DFT results

crystal; space group; case; method; remark; result
orthorhombic AlBN2; Pmma; at 1.5 GPa; rev-vdW-DF2; without LO-TO splitting; highest optical phonon frequency at Γ 1263 1/cm
orthorhombic CGe2Se6; C222; at 4.5 GPa; r2SCAN+D3(BJ)-ATM; -; calculated band-gap energy 0.28 eV